Compound & System & Theory & Remark & S 2p3/2 binding energy (referenced to the Fermi level, calibrated to one measured line) [eV] \\
\hline
clean, distorted cubic TaN(100) surface & S atom (bonded to 2 C, and to Ta of the surface) of intact adsorbed thiophene, coverage 0.65 per nm² & PBEsol ΔSCF on r2SCAN+rVV10 geometries & its lab check passed, but had no case like this; the thin slab distorts; the surface is metastable, as it has a lower form; the slab is probably too thin, so it may be 0.4 eV off & 163.42 \\
clean C54-TiSi2(001) & S atom (bonded to 2 O, and to Si of the surface) of intact adsorbed SO2, coverage 0.64 per nm² & RPBE ΔSCF on r2SCAN+rVV10 geometries & its lab check passed, but had no case like this; the thin slab distorts; the surface is metastable, as it has a lower form; at best metastable, as a reacted form is lower & 165.05 \\